First-principles data

| Crystal | Space group | Case | Method | Remark | Result |
|---|---|---|---|---|---|
| Al2 O6 Sn1 Zn1 | R3 | - | r2SCAN+D3(BJ)-ATM | - | theoretical smallest direct gap 3.468 eV |
| B1 Ir1 | P6_3/mmc | - | rev-vdW-DF2 | - | density of states within about 0.2 eV of the Fermi level 0.149 states/eV per atom |
| Al1 F6 Rh1 | R-3 | - | N12 | doubtful: it includes the strain energy of another functional's geometry | energy of formation -2.58 eV/atom |
| SrMgAg | P4/nmm | on the lattice of SrMgZn | GGA-PBEsol | - | resistivity from phonons at 300 K (in the basal plane) 10.86 μΩ cm; resistivity from phonons at 300 K (along c) 26.97 μΩ cm; electron-phonon coupling constant λ 0.304; electrons' mean free path at 300 K 11.64 nm |
| S2 V1 | P6_3mc | - | HSE06+D3(BJ) | not the ground state; doubtful | lowest optical phonon at the zone centre (negative if imaginary) 42.55 cm⁻¹ |
| Fe1 Ni1 Zr4 | I422 | - | GGA-PBEsol | - | volume 17.8 Å³/atom |
| Ag1 Au1 Ta3 | I4mm | - | EAM (force field) | doubtful: it relaxed to a cell whose proportions differ from the given one's by over 8% | volume 18.2 Å³/atom |
| C1 Hf1 W1 | P31m | - | GGA-PBEsol | - | volume 13.7 Å³/atom |
| Ge1 Ni1 Sn1 | F-43m | - | RPA@r2SCAN | - | energy of mixing from NiSn2 and NiGe2 in the Fm-3m structure 21.96 meV/atom |
| Ga4 Ir2 Sc1 | R-3m | - | r²SCAN | - | phonon-limited resistivity at 300 K 21.7 μΩ cm |
| Ba2 O6 Pt1 Zr1 | Fm-3m | - | r²SCAN | doubtful | hole mass (harmonic mean over directions) 1.948 m_e |
| Pd2 Ta1 V1 | P4mm | - | PET-OMat-S (machine-learned potential) | - | highest zone-centre vibration of the computed cell 247.4 cm⁻¹; energy of mixing from TaPd and VPd in the P4/nmm structure 5.058 meV/atom |